Within r2SCAN on HSE06 geometries, a N vacancy (V_N) in β-trisilicon tetranitride (charge +2, spin 1/2, on the N site with 3 Si at a mean 1.73 Å, about Cs symmetry, nucleus: N with 3 Si at 1.68 to 1.76 Å, 3.79 Å from the atom with the most spin, mean of 2 alike) (remark: this charge is never the stable one) is found to have a quadrupolar coupling constant C_Q for nitrogen-14 of -2.11 MHz and a Voronoi spin population of the atom of 0.021 electrons.

Within r2SCAN on HSE06 geometries, C at the Al position (C_Al) in wurtzite aluminium nitride (charge 0, spin 1/2, about Cs symmetry, nucleus: N with 1 C at 1.48 Å and 3 Al at 1.94 to 2.03 Å, 1.48 Å from the atom with the most spin) is found to have a quadrupolar coupling constant C_Q for nitrogen-14 of 3.33 MHz and a Voronoi spin population of the atom of 0.025 electrons.

Within r2SCAN on HSE06 geometries, a N antisite on the Ga site (N_Ga) in wurtzite gallium mononitride in P6_3mc, no. 186 (charge +3, spin 1/2, about Cs symmetry, nucleus: N with 3 Ga at 1.92 to 1.95 Å, with the most spin) is found to have a quadrupolar coupling constant C_Q for nitrogen-14 of 4.25 MHz and a Voronoi spin population of the atom of 0.833 electrons.

Within r2SCAN on HSE06 geometries, F on O's site next to a vacancy of Si in Si2N2O in Cmc21 (charge -1, spin 1, about C1 symmetry, nucleus: N with 2 Si at 1.69 to 1.71 Å, 3.04 Å from the atom with the most spin) is found to have a quadrupolar coupling constant C_Q for nitrogen-14 of 4.52 MHz and a Voronoi spin population of the atom of 0.740 electrons.